DFT results

formula & space group & system & functional & E$_{vac}$ − E$_{F}$ [eV] \\
\hline
TaN & - & slab cut parallel to the (11$\bar{2}$0) plane, ~9 Å thick & GGA-PBEsol & 4.5 \\
monoclinic VMoGe$_{4}$ & P2$_{1}$/m & (010) surface, 3.4 Å thick layer & r²SCAN & 4.6 \\